According to PBEsol, the (110) surface plane of CsCl-type CsH (5.4 Å film) (remark: doubtful: it includes the strain energy of another functional's geometry) has a surface energy of 0.17 J/m^2.
According to PET-MAD-S 1.6 (machine-learned potential), the (11-20) surface plane of hexagonal GaSe (space group P6_3/mmc) (13.4 Å film) has a surface energy of 0.17 J/m^2.
According to rSCAN, the (110) surface plane of tetragonal ordered K0.5Na0.5H (space group P4/mmm) (10.3 Å film) (remark: doubtful: it includes the strain energy of another functional's geometry) has a surface energy of 0.10 J/m^2.
At the PET-MAD-S 1.6 (machine-learned potential) level, the (11-20) surface of In2AlAsSb2 (space group P3m1) (4.4 Å film) shows a surface energy of 0.40 J/m^2.
According to PBEsol, the (110) surface plane of orthorhombic CoNiB2 (space group Amm2) (6.2 Å film) has a surface energy of 2.10 J/m^2.
At the r2SCAN+D4 level, the (11-20) surface of MgCdS2 (space group P3m1) (8.1 Å film) shows a surface energy of 0.61 J/m^2.
According to PBE, the (001) surface of NiO (space group Fm-3m) (12.6 Å film) (remark: not the ground state; doubtful: the run may have ended in a false, metastable or unconverged electronic or spin state) has a surface energy of 0.67 J/m^2.
At the SevenNet-0 (machine-learned potential) level, the (010) surface plane of orthorhombic ordered Sn0.5Si0.5O2 (space group Cmmm) (12.9 Å film) shows a surface energy of 1.05 J/m^2.
According to SevenNet-0 (machine-learned potential), the (11-20) surface plane of trigonal Hf2TiCN2 (space group P3m1) (9.5 Å film) has a surface energy of 2.45 J/m^2.
According to MACE-MPA-0 (machine-learned potential), the (11-20) surface plane of rhombohedral NiAgAl2 (space group R3m) (4.3 Å film) has a surface energy of 1.13 J/m^2.
At the PBE level, the (001) surface of BaLa2ZrO6 (space group P21/c) (6.0 Å film) (remark: doubtful: it includes the strain energy of another functional's geometry) shows a surface energy of 0.81 J/m^2.
At the PBE level, the (11-20) surface plane of rhombohedral CoAl (space group R-3m) (6.8 Å film) shows a surface energy of 1.85 J/m^2.
At the PET-OMat-S (machine-learned potential) level, the (001) surface of CoNiSi2 (space group P21) (4.5 Å film) shows a surface energy of 1.27 J/m^2.
At the PET-OMat-S (machine-learned potential) level, the (101) surface of Co2NiSi6 (space group I4/mmm) (11.1 Å film) shows a surface energy of 1.57 J/m^2.
At the PBE level, the (11-20) surface of InAlN2 (space group P3m1) (10.0 Å film) shows a surface energy of 1.26 J/m^2.
At the MACE-MPA-0 (machine-learned potential) level, the (010) surface plane of monoclinic ordered Ta0.5Nb0.5P (space group Pc) (9.4 Å film) shows a surface energy of 1.99 J/m^2.
At the BLYP level, the (11-20) surface of WMoC2 (space group P-6m2) (7.2 Å film) (remark: doubtful: it includes the strain energy of another functional's geometry) shows a surface energy of 2.98 J/m^2.
According to PBE, the (001) surface plane of orthorhombic SrMgO2 (space group Pnma) (5.7 Å film) has a surface energy of 0.91 J/m^2.
According to r2SCAN, the (101) surface plane of tetragonal KNi2S2 (space group I4/mmm) (7.3 Å film) (remark: doubtful: it includes the strain energy of another functional's geometry) has a surface energy of 0.41 J/m^2.
At the WC level, the (10-10) surface plane of hcp Ag (space group P6_3/mmc) (7.4 Å film) (remark: doubtful: it includes the strain energy of another functional's geometry) shows a surface energy of 1.02 J/m^2. In the lab, Ag (Fm-3m) shows a mean surface energy of 1.14 J/m² (crystal-vapour).
According to LDA, the (100) surface plane of orthorhombic HfZr5Au2Ag (space group Fmm2) (9.2 Å film) (remark: doubtful: it includes the strain energy of another functional's geometry) has a surface energy of 2.12 J/m^2.
According to EAM (force field), the (10-10) surface plane of trigonal Al2Cu (space group P-3m1) (12.3 Å film) has a surface energy of 1.24 J/m^2.
At the MACE-MPA-0 (machine-learned potential) level, the (11-20) surface plane of trigonal HfMoCN (space group P3m1) (7.5 Å film) shows a surface energy of 2.07 J/m^2.
At the LDA level, the (010) surface plane of orthorhombic Ba2Sn (space group Pnma) (5.7 Å film) (remark: doubtful: it includes the strain energy of another functional's geometry) shows a surface energy of 0.58 J/m^2.